Calculated properties

| Formula | Case | Theory | Remark | Result |
|---|---|---|---|---|
| H interstitial within a freestanding 1T-HfSe2 monolayer | - | hybrid DFT (HSE06) | - | most stable charge state for EF at midgap -1 e; q_max (stable charge states) 0.00 e; most negative thermodynamically stable charge -1 e |
| water-induced In–As bond scission in aqueous In(OH)2(H2O)-AsH2 (a molecular model of InAs) | hydrolysis in pure H₂O, 4 explicit waters in addition to the reactants | r2SCAN-D4/SMD//B3LYP-D4 | this method missed its lab check; in ωB97M-V/SMD it lies below a neighboring minimum, so is no barrier from that side; includes the metal's uptake of water; the metal may hold too few waters | Gibbs free energy of TS2 (In–As bond cleavage) relative to the separated reactants at 25 °C 29.5 kJ/mol |
| otherwise hydrogen-covered silicon (110) face | band of the Si-H stretch of SiH bonded to Ge and two Si (one mode per cell) at the reacting site after the step BH3(g) → BH2* + H* (at two bonded surface atoms (bare Ge and bare Ge)), cell area 1.3 nm² | r2SCAN+rVV10 | the product may have lower forms | mean length of the bonds involved in the stretch 1.493 Å; longitudinal Cartesian force constant between the bonded atoms 16.0 eV/Å² |
| amorphous indium-zinc oxide (1:1 In:Zn) | nearest metal to an H on metal at an O vacancy holding one H (charge -1; with two electrons trapped on metals) | HSE06 ΔSCF on r2SCAN geometries | not checked against measurements; a learned potential made the glass; without the cell's charged background, about 0.2 eV higher per unit of positive charge; most sites may ionize in a larger cell; some sites aren't minima in HSE06; most sites are probably less stable than at charge +1 | average In 3d chemical shift at 5 indium sites from the mean indium binding energy in the defect-free film -0.01 eV; lowest In 3d chemical shift from the mean indium binding energy in the defect-free film (5 sites where the atom is indium) -0.35 eV; XPS binding-energy shift of In 3d from the indium average in the defect-free film (highest value among 5 sites where the probed atom is In) 0.53 eV; average Zn 2p chemical shift at 12 zinc sites from the mean zinc binding energy in the defect-free film 0.13 eV; lowest Zn 2p chemical shift from the mean zinc binding energy in the defect-free film (12 sites where the atom is zinc) -0.45 eV; XPS binding-energy shift of Zn 2p from the zinc average in the defect-free film (highest value among 12 sites where the probed atom is Zn) 0.58 eV |